Simulation summary

[r2SCAN] rhombohedral Sr3MgPdO6 [R-3c]: calculated band gap = 2.64 eV
[r2SCAN] monoclinic BiMoO4F [C2/m]: calculated band gap = 3.77 eV